crystal & case & theory & remark & ⁶⁷Zn quadrupolar coupling constant C_Q [MHz] & quadrupole asymmetry parameter η \\
\hline
a-InGaZnO$_{4}$ cooled at a rate of 3 × 10¹² K/s & Zn atom (bonded to 3 O and 1 H; to 4 O without the defect; 1.71 Å from the defect) at an O vacancy holding two H (charge 0; as two H on metals; the missing O was bonded to 1 In, 1 Ga and 2 Zn; nearest metals Ga at 1.9 Å, Zn at 2.2 Å, In at 2.4 Å, Zn at 2.5 Å and Ga at 3.5 Å) & DFT-r2SCAN & such values missed their lab check; a learned potential made the glass & 12.8 & 0.73 \\